Calculated properties

Si(100)-(2×1) surface with every surface dimer terminated by one F per atom, etch step (*Si)2SiF2 + F(g) → (*Si)SiF3 + *Si• (F• breaking the Si-Si back bond; once the site has reacted with 1 F2), 1.18 nm² supercell
functional: RPBE//r²SCAN+rVV10
remark: not checked against measurements; its electronic state is in doubt
reaction energy with the separated reactants as the zero of energy: -3.76 eV

*MoOI3 → *MoOI2 + *I on Mo(110) predosed with oxygen to 8.0 atoms nm⁻², supercell area of 1.12 nm²
functional: optB88-vdW//rev-vdW-DF2
remark: the same calculation in rev-vdW-DF2 missed its lab check on clean surfaces' barriers; the layer rearranges into a higher form than its reference, and a lower one may exist; the barrier may be too high, as the path starts above the reactants' lowest state; the saddle has no imaginary mode on a rigid slab
intrinsic activation energy of the surface step, from the adsorbed reactant: 0.61 eV
reverse barrier height, E_b,rev, from products at infinite separation on the surface: 0.74 eV

TiCl4 adsorbed on bare tetragonal W2N(001), of the β-Mo2N type, coverage 0.68 per nm², intact
functional: rev-vdW-DF2
remark: the surface is metastable, as it has a lower form
shortest Ti-W bond length between adsorbate and surface: 2.83 Å

WO(OH) adsorbed on W(110)
functional: rev-vdW-DF2
net QTAIM charge on the adsorbate: -0.85 e
work function change upon adsorption at one adsorbate per 1.14 nm²: -0.40 eV
upper end of the adsorbate's harmonic vibrational spectrum: 3649 cm⁻¹

reaction Al(CH3)2ClI* + TaI4* → Ta(CH3)I4* + Al(CH3)ClI* on the Al-terminated Al3Ta(110) surface
functional: RPBE//rev-vdW-DF2
remark: this method puts whole depositions too far uphill
energy of reaction with all species adsorbed separately: 0.78 eV

the reaction SiH3OC(CH3)(CHC(CH3)(O))* → SiH2OC(CH3)(CHC(CH3)(O))* + H* on Co/Si-terminated CoSi2(110)
functional: RPBE//rev-vdW-DF2
remark: a lower, chelated state may have been missed; it probably has a faster way to split
intrinsic activation energy of the surface step, from the adsorbed reactant: 0.39 eV

gas-phase reaction ZnMeEt → ZnEt + Me
functional: a collision-limit estimate on r²SCAN-D4//PBE0-D3(BJ)
remark: not checked against measurements
log10 of an upper bound on the high-pressure rate constant in s⁻¹ at 200 °C: -13.2
log10 of an upper bound on the high-pressure rate constant in s⁻¹ at 300 °C: -7.7
log10 of an upper bound on the high-pressure rate constant in s⁻¹ at 400 °C: -3.9

F-43m SiGe containing 8.7×10²⁰ cm⁻³ of Sb_Si defects (3.7% of Si sites), chemically ordered alloy, periodic neutral impurities, r2SCAN lattice of the undoped host, spin-orbit coupling neglected
functional: DFT-r2SCAN
remark: not checked against measurements
number of free electrons donated by each dopant atom: 1